DFT results

With GW (G0W0 from PBEsol), we obtain for Cu₂AlGaO₄ in P3̄m1, trigonal (-2% (0001) biaxial strain) a calculated smallest direct gap of 3.331 eV.

With WC, we obtain for Ti₄Si₃Ge in P2/m, monoclinic (+1% (100) biaxial strain) a density of states within about 0.2 eV of the Fermi level of 0.532 states/eV per atom.

Calculations on Si6Ge3CSn2 in Cm (-2.25% biaxial strain in the (001) plane) with PBE yield a density of states within about 0.4 eV of the Fermi level of 0.147 states/eV per atom, an energy relative to the unstrained cell of 9.162 meV/atom and a mean in-plane stress, positive in tension of -2.893 GPa.

Calculations on HfZrGeO₆ in P3m1, trigonal with r2SCAN yield a calculated band gap of 2.63 eV.